DFT results

With HSE06, we obtain for O_N at an interfacial N dangling bond with three Ga back-bonds in HfO₂/GaN(0001) (depth 1.3 Å in the GaN, N-polar (0001̄) face against HfO₂, interface 2) (remark: one site in one model; not checked against measurements) a passivation reaction energy (negative if exothermic) exchanging atoms with O2 molecules and N2 molecules (Fermi level at mid-gap of GaN) of -3.93 eV.